crystal & case & functional & remark & result \\
\hline
reaction Co(tmeda)Cl2* → Co(tmeda)Cl* + Cl* on Si-terminated CoSi2(111) precovered with 6.1 Co per nm² & 1.49 nm² cell, tmeda: tetramethylethylenediamine & harmonic transition-state theory on r²SCAN+rVV10//rev-vdW-DF2 & the same calculation in rev-vdW-DF2 missed its lab check on clean surfaces' barriers; an adsorbed state may be short-lived; the saddle has no imaginary mode on a rigid slab; may be too fast, as any rise to the separated fragments isn't counted & base-10 logarithm of the forward reaction rate constant in s⁻¹ at 200 °C 12.5; base-10 logarithm of the forward reaction rate constant in s⁻¹ at 300 °C 12.5; base-10 logarithm of the forward reaction rate constant in s⁻¹ at 400 °C 12.5 \\
the reaction CCCH2O* + O* → CCCHO* + OH* on Ir(100) & - & harmonic transition-state theory on RPBE//rev-vdW-DF2 & - & lg(k$_f$/s⁻¹) at 200 °C, site-normalised, unit coverages 1.1; lg(k$_f$/s⁻¹) at 300 °C, site-normalised, unit coverages 3.1; lg(k$_f$/s⁻¹) at 400 °C, site-normalised, unit coverages 4.6; log10 of the reverse rate constant in s⁻¹ at 300 °C, per site at unit coverages 0.1 \\
Mo(PF$_3$)$_6$* → Mo(PF$_3$)$_5$* + PF$_3$* step on Si-terminated tetragonal-phase MoSi$_2$(112) at an Cl pre-coverage of 2.4 nm⁻² & surface cell area 1.65 nm² & harmonic transition-state theory on rev-vdW-DF2 & this method missed its lab check on clean surfaces' barriers; may be too fast, as any rise to the separated fragments isn't counted & base-10 logarithm of the forward reaction rate constant in s⁻¹ at 200 °C -2.8; base-10 logarithm of the forward reaction rate constant in s⁻¹ at 300 °C 0.1; base-10 logarithm of the forward reaction rate constant in s⁻¹ at 400 °C 2.1; common logarithm of the reaction probability per surface collision from the gas phase at 300 °C, layer blocking not included -12.9 \\
SiBrI(ads) → SiBr(ads) + I(ads) on Si-terminated Mo$_5$Si$_3$(110) & - & harmonic transition-state theory on optB88-vdW//rev-vdW-DF2 & the same calculation in rev-vdW-DF2 missed its lab check on barriers & base-10 logarithm of the forward reaction rate constant in s⁻¹ at 200 °C 9.1; base-10 logarithm of the forward reaction rate constant in s⁻¹ at 300 °C 9.6; base-10 logarithm of the forward reaction rate constant in s⁻¹ at 400 °C 10.1; log10 of the reverse rate constant in s⁻¹ at 300 °C, per site at unit coverages 4.6 \\
CH$_3$NCH* → CH$_2$NCH* + H* on Si-terminated IrSi(011) (b < a < c) with 7.6 Si nm⁻² preadsorbed & surface cell area 1.57 nm² & harmonic transition-state theory on r²SCAN+rVV10//rev-vdW-DF2 & the same calculation in rev-vdW-DF2 missed its lab check on clean surfaces' barriers; the surface itself rearranges & base-10 logarithm of the forward reaction rate constant in s⁻¹ at 200 °C 1.1; base-10 logarithm of the forward reaction rate constant in s⁻¹ at 300 °C 3.0; base-10 logarithm of the forward reaction rate constant in s⁻¹ at 400 °C 4.4; log10 of the reverse rate constant in s⁻¹ at 300 °C, per site at unit coverages 5.8 \\
the reaction Si3H8* → SiH3SiH2* + SiH3* on Co/Si-terminated CoSi(100) precovered with 3.4 CH2CHCH2 per nm² & 1.17 nm² cell & harmonic transition-state theory on optB88-vdW//rev-vdW-DF2 & the same calculation in rev-vdW-DF2 missed its lab check on clean surfaces' barriers; the layer rearranges into a higher form than its reference, and a lower one may exist; it may split as it lands; the barrier may be far too high, as the path may not begin at the reactant's lowest pose; a lower path, on which other bonds change too, may exist & base-10 logarithm of the forward reaction rate constant in s⁻¹ at 200 °C -14.0; base-10 logarithm of the forward reaction rate constant in s⁻¹ at 300 °C -9.6; base-10 logarithm of the forward reaction rate constant in s⁻¹ at 400 °C -6.4 \\
Rh(CH$_2$CHCH$_2$)(CO)$_2$* → Rh(CH$_2$CHCH)(CO)$_2$* + H* on Rh(211) precovered with 7.5 O/nm² & surface cell area 1.07 nm² & harmonic transition-state theory on RPBE//rev-vdW-DF2 & the layer rearranges into a higher form than its reference, and a lower one may exist; may be too fast, as any rise to the separated fragments isn't counted & base-10 logarithm of the forward reaction rate constant in s⁻¹ at 200 °C 7.0; base-10 logarithm of the forward reaction rate constant in s⁻¹ at 300 °C 8.0; base-10 logarithm of the forward reaction rate constant in s⁻¹ at 400 °C 8.8; common logarithm of the reaction probability per surface collision from the gas phase at 300 °C, layer blocking not included -10.3 \\
reaction Ni(EtCp)2* → Ni(EtCp)* + (EtCp)* on Al/Ni-terminated NiAl(110) precovered with 4.9 C2H5 per nm² & surface cell area 1.64 nm² & harmonic transition-state theory on r²SCAN+rVV10//rev-vdW-DF2 & the same calculation in rev-vdW-DF2 missed its lab check on clean surfaces' barriers; only an estimate, as no saddle converged; may be too fast, as any rise to the separated fragments isn't counted & base-10 logarithm of the forward reaction rate constant in s⁻¹ at 200 °C -6.2; base-10 logarithm of the forward reaction rate constant in s⁻¹ at 300 °C -3.0; base-10 logarithm of the forward reaction rate constant in s⁻¹ at 400 °C -0.8; common logarithm of the reaction probability per surface collision from the gas phase at 300 °C, layer blocking not included -15.6 \\
reaction AlH3(N(CH3)3)* → AlH3* + N(CH3)3* on Al-terminated RuAl(100) precovered with 1.9 dmbd per nm² & 1.61 nm² cell, dmbd: 2,3-dimethylbutadiene & harmonic transition-state theory on r²SCAN+rVV10//rev-vdW-DF2 & the same calculation in rev-vdW-DF2 missed its lab check on clean surfaces' barriers; only an estimate, as no saddle converged; may be too fast, as any rise to the separated fragments isn't counted & base-10 logarithm of the forward reaction rate constant in s⁻¹ at 200 °C 1.7; base-10 logarithm of the forward reaction rate constant in s⁻¹ at 300 °C 3.9; base-10 logarithm of the forward reaction rate constant in s⁻¹ at 400 °C 5.4; common logarithm of the reaction probability per surface collision from the gas phase at 300 °C, layer blocking not included 0.0 \\
reaction Hf(NH)Br* + H* → Hf(NH)* + HBr* on the Hf/N-terminated HfN(100) surface & - & harmonic transition-state theory on rev-vdW-DF2 & this method missed its lab check on barriers; freeing the products takes more than this barrier; probably too high; only an estimate, as no saddle converged; a reactant or product has no intact minimum & lg(k$_f$/s⁻¹) at 200 °C, site-normalised, unit coverages -22.8; lg(k$_f$/s⁻¹) at 300 °C, site-normalised, unit coverages -16.2; lg(k$_f$/s⁻¹) at 400 °C, site-normalised, unit coverages -11.6 \\
reaction Al(N(CH3)2)3* → Al(N(CH3)2)2* + N(CH3)2* on Al-terminated D023-ZrAl3(110) & - & harmonic transition-state theory on rev-vdW-DF2 & this method missed its lab check on barriers & base-10 logarithm of the forward reaction rate constant in s⁻¹ at 200 °C 6.3; base-10 logarithm of the forward reaction rate constant in s⁻¹ at 300 °C 7.3; base-10 logarithm of the forward reaction rate constant in s⁻¹ at 400 °C 8.1; log10 of the reverse rate constant in s⁻¹ at 300 °C, per site at unit coverages 0.7; log10 γ at 300 °C, γ = reaction probability per gas-surface collision 0.0 \\
CH$_3$CH(CH$_3$)OH* → CH$_3$C(CH$_3$)OH* + H* on Mo(110) precovered with 10.7 F/nm² & surface cell area 1.12 nm² & harmonic transition-state theory on RPBE//rev-vdW-DF2 & the layer has a lower arrangement that the search missed; the barrier may be too high, as the path starts above the reactants' lowest state; the barrier may be too low, as DFT didn't follow the whole path; may be too fast, as any rise to the separated fragments isn't counted & base-10 logarithm of the forward reaction rate constant in s⁻¹ at 200 °C -3.1; base-10 logarithm of the forward reaction rate constant in s⁻¹ at 300 °C -0.2; base-10 logarithm of the forward reaction rate constant in s⁻¹ at 400 °C 1.8 \\
CH$_3$NH* → CH$_2$NH* + H* on Pt(111) & - & harmonic transition-state theory on r²SCAN+rVV10//rev-vdW-DF2 & the same calculation in rev-vdW-DF2 missed its lab check on barriers & base-10 logarithm of the forward reaction rate constant in s⁻¹ at 200 °C 7.6; base-10 logarithm of the forward reaction rate constant in s⁻¹ at 300 °C 8.6; base-10 logarithm of the forward reaction rate constant in s⁻¹ at 400 °C 9.3; log10 of the reverse rate constant in s⁻¹ at 300 °C, per site at unit coverages 4.5 \\
reaction Ti(NH2)Cp2* → Ti(NH2)(Cp)* + (Cp)* on N/Ti-terminated TiN(100) & - & harmonic transition-state theory on RPBE//rev-vdW-DF2 & - & base-10 logarithm of the forward reaction rate constant in s⁻¹ at 200 °C 12.8; base-10 logarithm of the forward reaction rate constant in s⁻¹ at 300 °C 12.9; base-10 logarithm of the forward reaction rate constant in s⁻¹ at 400 °C 13.0; log10 of the reverse rate constant in s⁻¹ at 300 °C, per site at unit coverages 9.5 \\
HCHO* → CH$_2$* + O* on Ru(0001) precovered with 2.9 CH$_2$CHCH$_2$/nm² & surface cell area 1.02 nm² & harmonic transition-state theory on rev-vdW-DF2 & this method missed its lab check on clean surfaces' barriers & base-10 logarithm of the forward reaction rate constant in s⁻¹ at 200 °C 3.5; base-10 logarithm of the forward reaction rate constant in s⁻¹ at 300 °C 5.2; base-10 logarithm of the forward reaction rate constant in s⁻¹ at 400 °C 6.4; log10 of the reverse rate constant in s⁻¹ at 300 °C, per site at unit coverages -4.0 \\
MoO$_2$Br$_2$* → MoO$_2$Br* + Br* on Si-terminated Mo$_3$Si(110) with 7.4 Br nm⁻² preadsorbed & surface cell area 1.35 nm² & harmonic transition-state theory on RPBE//rev-vdW-DF2 & only an estimate, as no saddle converged; may be too fast, as any rise to the separated fragments isn't counted; the reactant is unbound in this method, so this means little & base-10 logarithm of the forward reaction rate constant in s⁻¹ at 200 °C -28.8; base-10 logarithm of the forward reaction rate constant in s⁻¹ at 300 °C -22.0; base-10 logarithm of the forward reaction rate constant in s⁻¹ at 400 °C -17.3 \\